{"compound": "Br18Cs6NaPb5", "space_group": "P-1", "system": "(100) slab", "method": "r²SCAN+rVV10", "specific surface energy [J/m2]": 0.27}
{"compound": "OV", "space_group": "Pmmn", "system": "double counting: following, kelvin: 600", "method": "r²SCAN+DMFT at 600 K, paramagnetic", "PM-state E_gap (DMFT) [eV]": 2.5, "largest PM-state long-lived site magnetic moment along one axis calculated with DMFT [μ_B]": 2.86, "largest equal-time local moment ⟨m_z²⟩^(1/2) from dynamical mean-field theory (DMFT) [μ_B]": 2.94}
{"compound": "CsK2", "space_group": "Fd-3m", "method": "r2SCAN meta-GGA", "G [GPa]": 1, "modulus of elasticity [GPa]": 4}
{"compound": "As6S5", "space_group": "P1", "system": "non-spin-polarized", "method": "r²SCAN+rVV10", "heat of formation [eV per atom]": -0.11}
{"compound": "IrPt3Pb4", "space_group": "P21/m", "system": "(011) surface", "method": "r2SCAN meta-GGA", "work function [eV]": 4.27}
{"compound": "InKO2", "space_group": "R-3m", "method": "r²SCANh", "V/N [A^3/atom]": 14.3}
{"compound": "AlBiO3", "space_group": "Pcca", "system": "(100) slab", "method": "r2SCAN meta-GGA", "ΔE_ads of H2O [eV]": -0.89}
{"compound": "C15 Bi2Cs", "method": "r²SCAN+rVV10", "V/N [A^3/atom]": 38.1}
{"compound": "AlP", "space_group": "P63mc", "method": "HSE06 hybrid DFT", "calculated smallest valence-to-conduction band separation at the same k-point [eV]": 3.43, "experiment": "AlP (F-43m): smallest direct gap 3.6 eV (298 K, at zone centre)"}
{"compound": "Al15C32HfLu20Pa3Zr", "space_group": "Cm", "system": "(001) slab", "method": "RPBE", "energy of carbon adsorption with the revised Perdew–Burke–Ernzerhof (RPBE) functional [eV]": 2.52}
{"compound": "Pd5Tl3", "space_group": "Cmcm", "method": "r2SCAN meta-GGA", "bulk modulus [GPa]": 117}
{"compound": "AlCo2Ta", "space_group": "P4/mmm", "method": "r2SCAN meta-GGA", "density ρ [g/cm^3]": 10.30, "energy relative to competing phases [meV per atom]": 141, "cohesive energy Ec [eV per atom]": 5.61, "total DOS at the Fermi energy [per eV per atom]": 0.35}